Computed values

RPBE ΔSCF on r2SCAN+rVV10 geometries predicts that a C atom (bonded to 3 H and C; one of 6 alike) of intact adsorbed SiH2(NHtBu)2 on adsorbate-free Ru(0001) (coverage = 0.63/nm2) (remark: its lab check passed, but had no case like this; at best metastable, as a reacted form is lower) has a C 1s binding energy (referenced to the Fermi level, calibrated to one measured line) of 284.77 eV.
HSE06 ΔSCF on r2SCAN+rVV10 geometries gives a C atom (bonded to 2 F and 2 C; C-F 1.33 Å, C-C 1.57 to 1.58 Å; one of 3 alike) of intact adsorbed octafluorocyclobutane on bare β-Si3N4(0001) (coverage 0.67 per nm²) (remark: its lab check passed, but had no case like this; the surface is metastable, as it has a lower form; at best metastable, as a reacted form is lower; less sure, as electrons probably drifted into a level that the hole pulls down) a C 1s core-level binding energy (CLBE, from the surface's pre-adsorption vacuum level, aligned to one measured peak) of 297.15 eV.
PBEsol ΔSCF on r2SCAN+rVV10 geometries gives a C atom (bonded to F and 2 C; one of 2 alike) of intact adsorbed hexafluorobutadiene on bare Si0.5Ge0.5(100), with buckled dimers (p(2×2)) (coverage 0.82 per nm²) (remark: its lab check passed, but had no case like this; one random arrangement of the alloy; less sure, as electrons probably drifted into a level that the hole pulls down) a C 1s core-level binding energy (CLBE, from the surface's pre-adsorption vacuum level, aligned to one measured peak) of 291.85 eV.
r2SCAN ΔSCF on r2SCAN+rVV10 geometries gives a C atom (in C2H6N; bonded to 3 H and N; one of 4 alike) of the adsorbed product of the step Ti(NMe2)3* → Ti(NMe2)2* + NMe2* (earlier: Ti(NMe2)4 dissociates at its bond to NMe2) on adsorbate-free Ir(111) (coverage = 0.98/nm2) (remark: its lab check passed, but had no case like this; the product may have lower forms) a C 1s binding energy (referenced to the Fermi level, calibrated to one measured line) of 284.84 eV.
r2SCAN ΔSCF on r2SCAN+rVV10 geometries gives a C atom (in C2H6Al; bonded to 3 H and Al; C-Al 2.02 Å) of the adsorbed product of the step AlHMe2 → AlMe2* + H* on bare Co(0001) (coverage 1.19 per nm²) (remark: its lab check passed, but had no case like this; the product may have lower forms) a C 1s binding energy (referenced to the Fermi level, calibrated to one measured line) of 283.04 eV.
PBEsol ΔSCF on r2SCAN+rVV10 geometries predicts that a C atom (bonded to 3 H and Hf, and to 3 Mo of the surface) of intact adsorbed Hf(MeCp)2Me(OMe) on bare Mo(110) (coverage 0.65 per nm²) (remark: its lab check passed, but had no case like this; partly dissociated, with a bond stretched by over 18%; at best metastable, as a reacted form is lower) has a C 1s binding energy (referenced to the Fermi level, calibrated to one measured line) of 285.03 eV.
RPBE ΔSCF on r2SCAN+rVV10 geometries gives a C atom (bonded to 3 H and C; one of 4 alike) of intact adsorbed Hf(NEtMe)4 on bare C54-TiSi2(001) (coverage 0.64 per nm²) (remark: its lab check passed, but had no case like this; the thin slab distorts; the surface is metastable, as it has a lower form; the hole is probably overscreened in this small cell) a C 1s binding energy (referenced to the Fermi level, calibrated to one measured line) of 285.54 eV.
PBEsol ΔSCF on r2SCAN+rVV10 geometries predicts that a C atom (in C5HF6O2; bonded to 3 F and C; one of 2 alike) of reacted hexafluoroacetylacetone (enol) (split into C5HF6O2 (on Cu) and H (on O)) on clean Cu2O(111) surface (coverage = 0.81/nm2) (remark: its lab check passed, but had no case like this; another termination may be more stable; the surface is metastable, as it has a lower form; includes a rearrangement of the slab; other products may be lower; less sure, as electrons probably drifted into a level that the hole pulls down) has a C 1s core-level binding energy (CLBE, from the surface's pre-adsorption vacuum level, aligned to one measured peak) of 297.10 eV.
r2SCAN ΔSCF on r2SCAN+rVV10 geometries predicts that a C atom (in a molecule with no bond to the surface; bonded to 2 H and 2 C; one of 2 alike) of intact adsorbed 3-hexyne on α-Al2O3 (0001) (hydroxylated, bridging OH: 15.3 nm⁻²) (coverage = 0.73/nm2) has a C 1s core-level binding energy (CLBE, from the surface's pre-adsorption vacuum level, aligned to one measured peak) of 290.25 eV.
PBEsol ΔSCF on r2SCAN+rVV10 geometries predicts that a C atom (bonded to O and Co; one of 5 alike) of intact adsorbed dicobalt hexacarbonyl tert-butylacetylene on clean m-HfO2(-111) (coverage = 0.76/nm2) (remark: its lab check passed, but had no case like this; at best metastable, as a reacted form is lower; less sure, as electrons probably drifted into a level that the hole pulls down) has a C 1s core-level binding energy (CLBE, from the surface's pre-adsorption vacuum level, aligned to one measured peak) of 292.20 eV.
RPBE ΔSCF on r2SCAN+rVV10 geometries predicts that a C atom (bonded to H and 2 C, and to Al and Ru of the surface; one of 2 alike) of intact adsorbed (benzene)(1,3-cyclohexadiene)ruthenium on clean RuAl(110) surface (coverage = 1.00/nm2) (remark: its lab check passed, but had no case like this; partly dissociated, with a bond stretched by over 18%; at best metastable, as a reacted form is lower) has a C 1s binding energy (referenced to the Fermi level, calibrated to one measured line) of 284.54 eV.
r2SCAN ΔSCF on r2SCAN+rVV10 geometries predicts that a C atom (bonded to H and 2 C; one of 4 alike) of intact adsorbed HfCp(NMe2)3 on hydroxylated wurtzite ZnO(0001), with 5.6 bridging OH per nm² (coverage 0.92 per nm²) (remark: its lab check passed, but had no case like this; the slab has an unscreened polarization field; partly dissociated, with a bond stretched by over 18%; the slab's own field lowers the top's lines by roughly 0.2 eV against the substrate's; a bond of the surface opens) has a C 1s core-level binding energy (CLBE, from the surface's pre-adsorption vacuum level, aligned to one measured peak) of 286.24 eV.
PBEsol ΔSCF on r2SCAN+rVV10 geometries predicts that a C atom (in C2H5N; bonded to 2 H and N) of the adsorbed product of the step NMe2* → MeN=CH2* + H* (earlier: NMe2 is adsorbed alone) on bare Cu(111) (coverage 1.14 per nm²) (remark: its lab check passed, but had no case like this; the product may have lower forms) has a C 1s binding energy (referenced to the Fermi level, calibrated to one measured line) of 284.96 eV.
r2SCAN ΔSCF on r2SCAN+rVV10 geometries gives a C atom (in C6H17HfN2O; bonded to 3 H and C; one of 2 alike) of the adsorbed product of the step O-Hf(NEtMe)3* + H2O → O-Hf(NEtMe)2(OH)* + HNEtMe (earlier: Hf(NEtMe)4 binds at O-H and loses NEtMe as HNEtMe) on a-InGaZnO4 (6.9 OH/nm²) (coverage = 0.86/nm2) (remark: its lab check passed, but had no case like this; one small patch, and a learned potential made the glass; the surface is metastable, as it has a lower form; the product may have lower forms) a C 1s core-level binding energy (CLBE, from the surface's pre-adsorption vacuum level, aligned to one measured peak) of 289.00 eV.
RPBE ΔSCF on r2SCAN+rVV10 geometries predicts that a C atom (in C2H5N; bonded to 3 H and N) of the adsorbed product of the step NMe2* → MeN=CH2* + H* (earlier: NMe2 is adsorbed alone) on bare W(110) (coverage 0.88 per nm²) (remark: its lab check passed, but had no case like this; the product may have lower forms) has a C 1s binding energy (referenced to the Fermi level, calibrated to one measured line) of 285.44 eV.
PBEsol ΔSCF on r2SCAN+rVV10 geometries gives a surface C atom (bonded to 4 H; 0.7 Å above the adsorbate-free surface's top heavy atom) beside reacted atomic H (turned into CH4 (with CH3 from the slab, with no bond to the surface)) on α-cristobalite SiO2(101) with 2.4 OSiMe3 and 2.4 OH per nm² (coverage 0.61 per nm²) (remark: its lab check passed, but had no case like this; one of several forms of this termination; other products may be lower) a C 1s core-level binding energy (CLBE, from the surface's pre-adsorption vacuum level, aligned to one measured peak) of 289.68 eV.
HSE06 ΔSCF on r2SCAN+rVV10 geometries gives a C atom (in C5H7O2; bonded to O and 2 C, and to C of the surface) of reacted acetylacetone (enol) (split into C5H7O2 (on C) and H (on C)) on bare diamond(100), with symmetric dimers (2×1) (coverage 0.99 per nm²) (remark: other products may be lower) a C 1s core-level binding energy (CLBE, from the surface's pre-adsorption vacuum level, aligned to one measured peak) of 292.02 eV and a C 1s BE shift from the substrate signal of 1.02 eV.
PBEsol ΔSCF on r2SCAN geometries gives an added C atom (bonded to 1 N at 1.39 Å and 4 Ti at 2.15 to 2.25 Å; in the electrode's outer plane) at C on O's site (in the electrode's outer plane) in a stack of amorphous Ta2O5 between TiN(001) electrodes with 5.2 more O per nm² (remark: atoms' shifts narrowly missed their lab check; one small model of the interface; includes a wider rearrangement of the stack; atoms move off their sites; the oxide's binding energies are probably too high) a C 1s BE (vs. EF, calibrated to one measured line) of 283.81 eV.
HSE06 ΔSCF on r2SCAN+rVV10 geometries gives a C atom (bonded to H and 2 C, and to Zr of the surface) of intact adsorbed MgCp2 on hydroxyl-covered monoclinic ZrO2(-111) with a bridging OH density of 4.5 × 10¹⁴ cm⁻² (coverage = 0.75/nm2) (remark: its lab check passed, but had no case like this; partly dissociated, with a bond stretched by over 18%; a bond of the surface opens) a C 1s core-level binding energy (CLBE, from the surface's pre-adsorption vacuum level, aligned to one measured peak) of 288.04 eV.
PBEsol ΔSCF on r2SCAN+rVV10 geometries predicts that a C atom (bonded to 3 H and N; one of 8 alike) of intact adsorbed Hf(NMe2)4 on hydroxylated anatase TiO2(001) at a terminal OH coverage of 4.7 nm⁻² (coverage = 0.78/nm2) (remark: its lab check passed, but had no case like this; the real surface's full reconstruction is left out; at best metastable, as a reacted form is lower) has a C 1s core-level binding energy (CLBE, from the surface's pre-adsorption vacuum level, aligned to one measured peak) of 290.79 eV.
r2SCAN ΔSCF on r2SCAN+rVV10 geometries predicts that a C atom (in C5H16NSi, which has no bond to the surface; bonded to 3 H and Si; C-Si 1.85 Å; one of 2 alike) of reacted SiMe3(NMe2) (turned into C5H16NSi (with H from the slab, with no bond to the surface)) on GaN(0001) with its top Ga layer fully capped by OH and H2O in a 3:1 ratio (coverage = 0.95/nm2) (remark: its lab check passed, but had no case like this; the slab has an unscreened polarization field; the surface is metastable, as it has a lower form; the slab's own field lowers the top's lines by roughly 0.2 eV against the substrate's; other products may be lower) has a C 1s core-level binding energy (CLBE, from the surface's pre-adsorption vacuum level, aligned to one measured peak) of 290.00 eV.
HSE06 ΔSCF on r2SCAN+rVV10 geometries predicts that a C atom (in C2H5; bonded to 3 H and C) of reacted AlEt3 (split into C4H10Al (on Ge) and C2H5 (on Ge)) on Ge(100)-p(2×2) (clean, buckled dimers) (coverage = 0.78/nm2) (remark: its lab check passed, but had no case like this; other products may be lower) has a C 1s core-level binding energy (CLBE, from the surface's pre-adsorption vacuum level, aligned to one measured peak) of 289.23 eV.
r2SCAN ΔSCF on r2SCAN+rVV10 geometries predicts that a C atom (in C4H12NSi; bonded to 2 H, N and C; one of 2 alike) of the adsorbed product of the step SiH2(NEt2)2 → SiH2(NEt2)* + NEt2* on clean TiN(100) surface (coverage = 0.86/nm2) (remark: its lab check passed, but had no case like this; the program warned about the relaxation's electronic state; the product may have lower forms; the hole is probably overscreened in this small cell) has a C 1s binding energy (referenced to the Fermi level, calibrated to one measured line) of 287.12 eV.
HSE06 ΔSCF on r2SCAN+rVV10 geometries gives a C atom (bonded to 3 H and N; one of 8 alike) of intact adsorbed Sn(NMe2)4 on clean MgO(100) surface (coverage = 0.71/nm2) (remark: its lab check passed, but had no case like this) a C 1s core-level binding energy (CLBE, from the surface's pre-adsorption vacuum level, aligned to one measured peak) of 290.20 eV.